{"formula": "Ga16MoSi15O48", "sg": "P312", "xc": "r²SCAN", "remark": "the magnetic order is undecided", "maximum local magnetic moment [Bohr magnetons]": 1.01, "saturation magnetisation μ_0M_s [T]": 0.03, "lowest energy among non-FM spin configurations, referenced to FM [meV per magnetic atom]": 0.0}
{"formula": "NiPd3", "sg": "I4/mmm", "xc": "r²SCAN", "maximum local magnetic moment [Bohr magnetons]": 1.11, "saturation magnetisation μ_0M_s [T]": 0.40, "Fermi-level spin polarization magnitude [%]": 75, "lowest energy among non-FM spin configurations, referenced to FM [meV per magnetic atom]": 35}
{"formula": "Sc6B", "sg": "P-31m", "xc": "r²SCAN", "maximum local magnetic moment [Bohr magnetons]": 0.20, "saturation magnetisation μ_0M_s [T]": 0.00, "Fermi-level spin polarization magnitude [%]": 0.00, "lowest energy among non-FM spin configurations, referenced to FM [meV per magnetic atom]": -14}
{"formula": "CoRu6Al", "sg": "P4/mmm", "xc": "r²SCAN", "maximum local magnetic moment [Bohr magnetons]": 1.80, "saturation magnetisation μ_0M_s [T]": 0.00, "Fermi-level spin polarization magnitude [%]": 0.00, "lowest energy among non-FM spin configurations, referenced to FM [meV per magnetic atom]": -14}
{"formula": "CePt2Si2", "sg": "P4/nmm", "xc": "r²SCAN", "maximum local magnetic moment [Bohr magnetons]": 0.86, "saturation magnetisation μ_0M_s [T]": 0.00, "Fermi-level spin polarization magnitude [%]": 0.00, "lowest energy among non-FM spin configurations, referenced to FM [meV per magnetic atom]": -17}
{"formula": "Pr7UN8", "sg": "Fm-3m", "xc": "r2SCAN+rVV10", "remark": "4f moments left out", "maximum local magnetic moment [Bohr magnetons]": 1.02, "saturation magnetisation μ_0M_s [T]": 0.05, "Fermi-level spin polarization magnitude [%]": 26, "lowest energy among non-FM spin configurations, referenced to FM [meV per magnetic atom]": 6}
{"formula": "Tm13In2", "sg": "P-1", "xc": "r²SCAN", "remark": "4f moments left out; the magnetic order is undecided", "maximum local magnetic moment [Bohr magnetons]": 0.20, "saturation magnetisation μ_0M_s [T]": 0.00, "Fermi-level spin polarization magnitude [%]": 0.00, "lowest energy among non-FM spin configurations, referenced to FM [meV per magnetic atom]": -3}
{"formula": "Ti5Al2Sn", "sg": "I4/mmm", "xc": "r²SCAN", "remark": "the magnetic order is undecided", "maximum local magnetic moment [Bohr magnetons]": 0.37, "saturation magnetisation μ_0M_s [T]": 0.00, "Fermi-level spin polarization magnitude [%]": 0.00, "lowest energy among non-FM spin configurations, referenced to FM [meV per magnetic atom]": -3}
{"formula": "BiCu8In4Al4Te15", "sg": "P1", "xc": "HSEsol", "maximum local magnetic moment [Bohr magnetons]": 0.05, "saturation magnetisation μ_0M_s [T]": 0.00}
{"formula": "LiFeP", "sg": "P4/nmm", "xc": "r²SCAN", "maximum local magnetic moment [Bohr magnetons]": 2.37, "saturation magnetisation μ_0M_s [T]": 0.00, "Fermi-level spin polarization magnitude [%]": 0.00, "lowest energy among non-FM spin configurations, referenced to FM [meV per magnetic atom]": -168}
{"formula": "TiW", "sg": "Cmmm", "xc": "r²SCAN", "remark": "the magnetic order is undecided", "maximum local magnetic moment [Bohr magnetons]": 0.10, "saturation magnetisation μ_0M_s [T]": 0.05, "Fermi-level spin polarization magnitude [%]": 3, "lowest energy among non-FM spin configurations, referenced to FM [meV per magnetic atom]": 0.0}
{"formula": "Sr8Y3Cu8MnNb4O32", "sg": "P1", "xc": "r2SCAN+U", "remark": "the magnetic order is undecided", "maximum local magnetic moment [Bohr magnetons]": 3.43, "saturation magnetisation μ_0M_s [T]": 0.07, "lowest energy among non-FM spin configurations, referenced to FM [meV per magnetic atom]": -136}